Computed values

According to DFT (PBEsol), hexagonal Y3Zr3CoSb2 (space group P-62m) has a theoretical band gap of 0.0 eV. According to r2SCAN+U+rVV10, rhombohedral TiGeO3 (space group R-3) has a net moment of 0.0 μB/atom. According to r2SCAN+rVV10, the (211) surface of Li3In3Sn5 (space group P-43m) has a surface energy of 0.7 J/m2. According to DFT (r2SCAN), rhombohedral Fe2Pd3Pt3 (space group R-3m) has an energy of formation of -0.2 eV/atom.